DFT results

Formula	Space group	Case	Functional	Remark	Formation energy E_f [eV]
Cu1 Pd6 Zn2	Fmmm	neutral Cu on the Pd site (Cu_Pd) (next to 2 Cu, 8 Pd and 2 Zn), 27-site supercell, all Δμ = 0 relative to the elemental phases	r²SCAN	-	0.13
Pb4 S7 Sn3	Imm2	neutral S on the Pb site (S_Pb) (site 3 of 4), 28-site supercell, all Δμ = 0 relative to the elemental phases	mBEEF	doubtful: it includes the strain energy of another functional's geometry	2.81
Mo1 V3	Fm-3m	neutral vacancy on the vanadium sublattice (v_V) (next to 4 Mo and 4 V), supercell size: 32 atoms, chemical potential limit: V-rich	mBEEF	doubtful: it includes the strain energy of another functional's geometry	2.84
Al3 Ni1 Y3	P-1	neutral vacancy on the Al sublattice (V_Al) (next to 2 Al and 3 Ni), 28-site supercell, all Δμ = 0 relative to the elemental phases	HSE06	doubtful: it includes the strain energy of another functional's geometry	2.14
Cr1 Pt4	C2/m	neutral vacancy on the Pt sublattice (V_Pt) (site 2 of 2), supercell size: 30 atoms, chemical potential limit: Cr-rich	r²SCAN	-	0.86
Al1 As2 Ga5 Sb4	Pm	neutral vacancy on the Ga sublattice (V_Ga) (site 1 of 5), 24-site supercell, all Δμ = 0 relative to the elemental phases	PBEsol	doubtful	1.93
Au1 O2 Po1 Rb5	P4/mmm	neutral vacancy on the Rb sublattice (V_Rb) (10-fold site), 36-site supercell, all Δμ = 0 relative to the elemental phases	PBEsol	-	1.92
ScRhNi4	F-43m	neutral Sc vacancy, 24-atom cell, from the pure elements	r²SCAN	-	4.97
Ta2MoSe4Te2	P3m1	neutral Ta-on-Mo antisite, 36-atom cell, from the pure elements	r2SCAN+rVV10	doubtful: the cells may differ in a second way, such as a distortion that only some of them made, so their differences needn't come from the stated change	-0.10
Ga1 Mg3 Pd12	P4/mmm	neutral N interstitial (N_i), 32-site supercell, all Δμ = 0 relative to the elemental phases	PET-OMat-S (machine-learned potential)	-	1.34
CaNbSi2O7	C2	neutral O interstitial, 33-atom cell, from the pure elements	HSE06	doubtful: it includes the strain energy of another functional's geometry	-3.06
Mg2 S5 Se1 Zn4	Cm	neutral Zn on the Mg site (Zn_Mg) (site 2 of 2), 36-site supercell, all Δμ = 0 relative to the elemental phases	LDA	doubtful: it includes the strain energy of another functional's geometry	1.46